Formula  Space group  Case  Method  Surface energy σ [J/m²]
ilmenite nickel(II) titanate(0001) surface  -  4.5 Å thick film  SevenNet-l3i5 (machine-learned potential)  1.54
NbPt2  Immm  (010) surface, 9.9 Å film  PET-OMAD-S (machine-learned potential)  2.83
B3 aluminum arsenide(110) surface  -  10.1 Å thick film  r2SCAN meta-GGA  0.87
lithium tetrafluoroaluminate(110) surface  P-43m  5.9 Å thick film  SevenNet-0 (machine-learned potential)  0.24